First-principles data

C2N4O4S3 (space group C2/c), at 3 GPa by LDA => mean electron effective mass 1.89 electron masses
chalcopyrite copper aluminium disulphide, +1% biaxial (001) strain at constant perpendicular cell length by r²SCAN => mean electron effective mass 0.23 electron masses [experimental value: unstrained CuAlS2 (I-42d): electron mass = 0.12 m_e (single crystal, exciton reflectivity analysis)]
Hg2Zn5S7 (space group R3m) by HSE06 => mean electron effective mass 0.20 electron masses
carbon dioxide (CO2) (space group P6_222) by GLLB-SC => mean electron effective mass 1.41 electron masses
C6H5I2N (space group P2_12_12_1) by rVV10 (remark: doubtful) => mean electron effective mass 2.01 electron masses
C30H36Br2N2O4 (space group P-1), external pressure of 0.5 GPa by r²SCAN+D3(BJ) => mean electron effective mass 3.65 electron masses
KHCl2 (space group R-3m) by HISS => mean electron effective mass 0.53 electron masses
KNaRbSb (space group P-6m2) by r²SCAN => mean electron effective mass 0.16 electron masses
C14H10 (space group P21), at 2 GPa by non-SCC DFTB+LJ (tight binding) (remark: doubtful) => mean electron effective mass 8.99 electron masses
BaHf2O6Sr (space group R3m) by HISS => mean electron effective mass 0.46 electron masses
silicon(IV) bromide (SiBr4) (space group I-43m), external pressure of 1 GPa by PBEsol+D3(BJ) => mean electron effective mass 1.26 electron masses
MgO8Zn7 (space group Cm), (100) in-plane biaxial strain of -1.6% by vdW-DF-C09 => mean electron effective mass 0.19 electron masses